a Si dangling bond (backed by three Si) near the interface of SiO2 on Si(001) under 1.5% biaxial tension, 0.9 Å into the Si from interface 2 by HISS (remark: one site in one model; the same calculation in HSE06 failed its lab check) => effective correlation energy U (charge 0) 1.31 eV
orthorhombic disilicon dinitride oxide (Si2N2O) (Cmc2_1, No. 36), substitutional Fe on the Si site, charge -2, spin 2, about C1 symmetry, nucleus: O with 1 Si at 1.56 Å and 1 Fe at 1.88 Å, 1.88 Å from the atom with the most spin by PBEsol on HSE06 geometries => isotropic ¹⁷O hyperfine coupling a -9.21 MHz, axial ¹⁷O hyperfine coupling b (A∥ = a + 2b) -1.36 MHz, quadrupole coupling eQVzz/h of ¹⁷O -2.15 MHz, net spin on the atom (in its Voronoi cell) 0.129 electrons
reaction CH* → C* + H* on Al-terminated γ-TiAl(110) by harmonic transition-state theory on RPBE//rev-vdW-DF2 => log10 of the forward rate constant in s⁻¹ (200 °C) 0.8, log10 of the forward rate constant in s⁻¹ (300 °C) 3.0, log10 of the forward rate constant in s⁻¹ (400 °C) 4.5, log10 of the backward rate constant in s⁻¹ (300 °C, per site at unit coverages) 3.7
amorphous SiO2 with 4.1 OH per nm², reaction [C5H13O2Si]* + Mo(cht)(CO)3 → [C5H13O2Si]Mo(cht)(CO)2* + CO (Mo(cht)(CO)3 = tricarbonyl(cycloheptatriene)molybdenum) at a full inhibitor layer of trimethoxy(propyl)silane (bound by Si(nPr)(OMe)3 + H* → SiC5H13O2* + CH4O; 2.8 per nm²), less one molecule per cell,, 1.45 nm² cell, gas at 10 Pa by transition-state theory on HSE06-D3(BJ)//r²SCAN+rVV10 (remark: not checked against measurements; from a constrained structure, not a true saddle; one patch of a glass that a learned potential made; the constraint may raise the top; the slab has a lower form; with estimated vibrations) => log10 of the net rate per site in s⁻¹, ignoring competing reactions (150 °C) -16.3, log10 of the net rate per site in s⁻¹, ignoring competing reactions (250 °C) -13.4, log10 of the net rate per site in s⁻¹, ignoring competing reactions (350 °C) -11.5
interstitial O in amorphous In-Ga-O with an In/Ga atomic ratio of 1/2, at a site where it rests at charge 0 as a peroxide ion, with O bonded to Ga at 1.91 Å, Ga at 1.94 Å, and O bonded to Ga at 1.99 Å, Ga at 2.03 Å by DD-PBE0 (remark: a learned potential made the glass; not checked against measurements, and a related check on crystals missed; one site in one model) => transition level below conduction band (0/-2) 1.44 eV, transition level above valence band (0/-2) 2.56 eV
isolated system of one neutral iodine atom and one neutral xenon atom, lowest electronic state found, spin-unrestricted by scalar-relativistic LDA (remark: unlike r2SCAN's) => net number of unpaired spins (0.6 Å apart) 3
bare TiN(100), N atom (in C6H18HfN3; bonded to 2 C and Hf) of the adsorbed product of the step Hf(NMe2)4 → Hf(NMe2)3* + NMe2*, coverage 0.86 per nm² by r²SCAN+rVV10 (remark: the program warned about the relaxation's electronic state; the product may have lower forms) => shortest bond length N-C 1.44 Å, longest bond length N-C 1.46 Å, bond length N-Hf 2.03 Å, height above the adsorbate-free surface's top heavy atom 3.5 Å
gallium phosphide (GaP), substitutional C on the P site, charge -1, no free-carrier scattering, 1e20 defects/cm³ by r²SCAN + T-matrix and Boltzmann transport (remark: this method missed its lab check on dopants that give free carriers; the defect's scattering is probably a little low) => lattice thermal conductivity at 300 K (free paths limited by boundaries to 20 nm) 7.05 W/(m K), lattice thermal conductivity at 300 K (free paths limited by boundaries to 100 nm) 17.9 W/(m K), lattice thermal conductivity at 300 K (free paths limited by boundaries to 1000 nm) 44.4 W/(m K)
C (Fd-3m), interstitial B, charge +1, no free-carrier scattering, 1e20 defects/cm³, 300 K, relaxation-time approximation by r²SCAN + T-matrix and Boltzmann transport (remark: this method missed its lab check on dopants that give free carriers) => phonon frequency (below which 50% of the heat is carried) 4.6 THz, phonon mean free path (below which 50% of the heat is carried) 1500 nm
gas-phase reaction TiF4 + H2S → TiF3(SH) + HF by transition-state theory on ωB97M-V//PBE0-D3(BJ) (remark: not checked against measurements; the saddle lies below the separated products; the barrier from the reactants' complex may be much higher) => log10 of the rate per molecule in s⁻¹ under 100 Pa of the co-reactant (200 °C) -6.3, log10 of the rate per molecule in s⁻¹ under 100 Pa of the co-reactant (300 °C) -4.6, log10 of the rate per molecule in s⁻¹ under 100 Pa of the co-reactant (400 °C) -3.4
amorphous-phase OsAl, melt-quenched by r²SCAN on PBEsol geometries (remark: a learned potential made the glass) => rough share of the projected density of states at the Fermi level (on Os) 96 %, rough share of the projected density of states at the Fermi level (on Al) 4 %
isolated slab with 8 metal-atom layers built from bulk P42/nmc HfO2 in the (112) orientation, indexed on a 3.6 × 3.6 × 5.2 Å cell, with 3 × (O replaced by 2 F) on each face per 36 Å² cell by r²SCAN+rVV10 (remark: not checked against measurements; the film left that phase as it relaxed, and what it became depends on the search) => excess stress per face along the cell's 5.04 Å edge (positive if tensile) 1.07 N/m, excess stress per face perpendicular to the cell's 5.04 Å edge (positive if tensile) -0.12 N/m, magnitude of the shear excess stress per face along the cell's 5.04 Å edge 0.03 N/m